bixbyite In2O3 (Ia-3), Pd on In's site, charge 0, spin 1/2, on the In site with 6 O at a mean 2.18 Å, about Ci symmetry, nucleus: In with 6 O at 2.12 to 2.23 Å, 3.81 Å from the atom with the most spin, mean of 2 alike; DD-PBE0 on HSE06 geometries; e²Qq/h of ¹¹⁵In -120 MHz; spin density integrated over the atom's Voronoi cell 0.001 electrons